First-principles data

Interstitial O (charge +2; 5.4 Å into the amorphous HfO2 from the interface; nearest its centre are O at 0.0 Å, O at 1.4 Å and O at 1.4 Å) in a stack of amorphous HfO2 film on amorphous SiO2 was studied in PBEsol on HSE06 geometries (remark: atoms' shifts narrowly missed their lab check; one small model of the interface; includes a wider rearrangement of the stack), where its initial-state contribution to the defect-induced O 1s binding-energy shift ΔEB of an individual atom 1.4 Å from the defect center (algebraically lower of 2 distinct shifts at that distance) equals 2.04 eV, its initial-state ΔBE(O 1s) due to the defect (single atom, higher ΔBE of 2 site types 1.4 Å from defect center) equals 2.38 eV, its defect-induced initial-state ΔEB(O 1s) for one atom at a distance of 2.4 Å from the defect center equals 0.02 eV, its defect-induced initial-state ΔEB(Hf 4f) for one atom at a distance of 2.6 Å from the defect center equals 0.22 eV, its initial-state contribution to the defect-induced O 1s binding-energy shift ΔEB of an individual atom 2.8 Å from the defect center (algebraically lower of 2 distinct shifts at that distance) equals 0.02 eV and its initial-state ΔBE(O 1s) due to the defect (single atom, higher ΔBE of 2 site types 2.8 Å from defect center) equals 0.10 eV.